Calculated properties

1. Ca2Mg3Au9 (C222): r2SCAN interband ε2 (0.5 eV) 56, interband ε2 (0.75 eV) 35, interband ε2 (1 eV) 36, interband ε2 (1.25 eV) 32, interband ε2 (1.5 eV) 27, interband ε2 (2 eV) 19